{"compound": "Ta₂W₂Ir", "space_group": "I4/mmm", "method": "PET-OMat-S (machine-learned potential)", "C44 [GPa]": 93.58, "Poisson's ratio (Hill)": 0.369, "longitudinal wave speed cL in a polycrystal [km/s]": 4.415, "speed of sound (shear waves, polycrystal) [km/s]": 2.011, "θD from elastic constants [K]": 264.1}
{"compound": "Ga₃AlAs₂Sb₂", "space_group": "R3m", "method": "MACE-MPA-0 (machine-learned potential)", "C44 [GPa]": 23.56, "Poisson's ratio (Hill)": 0.286, "calculated Vickers hardness (empirical relation) [GPa]": 3.949, "longitudinal wave speed cL in a polycrystal [km/s]": 4.229, "speed of sound (shear waves, polycrystal) [km/s]": 2.315, "θD from elastic constants [K]": 256.9}
{"compound": "NbWMo₂Si₈", "space_group": "P4/mmm", "method": "PET-OMat-S (machine-learned potential)", "C44 [GPa]": 165.5, "Poisson's ratio (Hill)": 0.194, "longitudinal wave speed cL in a polycrystal [km/s]": 7.563, "speed of sound (shear waves, polycrystal) [km/s]": 4.660, "θD from elastic constants [K]": 636.7}
{"compound": "NbNiGe", "space_group": "F4̄3m", "method": "DFT (PBEsol)", "C44 [GPa]": 76.08, "polarization-averaged intraband plasma energy [eV]": 4.208, "orientationally averaged ρλ figure of merit [10⁻¹⁶ Ω m²]": 9.360, "Poisson's ratio (Hill)": 0.323, "longitudinal wave speed cL in a polycrystal [km/s]": 5.850, "speed of sound (shear waves, polycrystal) [km/s]": 2.991}